Computed values

Compound; Symmetry; System; Functional; Remark; Result
Bi₂OS₂; Cmc2₁; holes in the valence band; r²SCAN + SOC; The undoped crystal's own electrons and holes change the coefficient by 10 μV/K or more up to 10¹⁸ per cm³ at 900 K, and the second set's often at heavier doping and lower temperature too. Those values hang on the gap, and on giving electrons and holes the same relaxation time. r2SCAN usually makes a gap too narrow. HSE06 gives these bands a gap of 1.29 eV; "Seebeck coefficient at 300 K (doping 1e+18 per cm³) 500 μV/K; Seebeck coefficient at 300 K (doping 1e+19 per cm³) 304 μV/K; Seebeck coefficient at 300 K (doping 1e+20 per cm³) 129 μV/K; Seebeck coefficient at 300 K (doping 1e+21 per cm³) 38 μV/K"
InLaSe₂; Amm2; holes in the valence band; HSE06 + SOC; -; "Seebeck coefficient at 300 K (doping 1e+18 per cm³) 378 μV/K; Seebeck coefficient at 300 K (doping 1e+19 per cm³) 190 μV/K; Seebeck coefficient at 300 K (doping 1e+20 per cm³) 61 μV/K"
Cu₂SSe₃SnZn; Cm; holes in the valence band; r²SCAN + SOC; The undoped crystal's own electrons and holes change the coefficient by 10 μV/K or more up to 10¹⁹ per cm³ at 300 K, up to 10²⁰ at 600 K and up to 10²⁰ at 900 K, and the second set's often at heavier doping and lower temperature too. Those values, of which some even have their sign reversed, hang on the gap, and on giving electrons and holes the same relaxation time. r2SCAN usually makes a gap too narrow. HSE06 gives these bands a gap of 0.68 eV; "Seebeck coefficient at 300 K (doping 1e+18 per cm³) -21 μV/K; Seebeck coefficient at 300 K (doping 1e+19 per cm³) 237 μV/K; Seebeck coefficient at 300 K (doping 1e+20 per cm³) 162 μV/K; Seebeck coefficient at 300 K (doping 1e+21 per cm³) 64 μV/K"
F₆HoNaRb₂; I4/m; conduction-band electrons; r²SCAN + SOC; -; "Seebeck coefficient at 300 K (doping 1e+18 per cm³) -406 μV/K; Seebeck coefficient at 300 K (doping 1e+19 per cm³) -215 μV/K; Seebeck coefficient at 300 K (doping 1e+20 per cm³) -69 μV/K"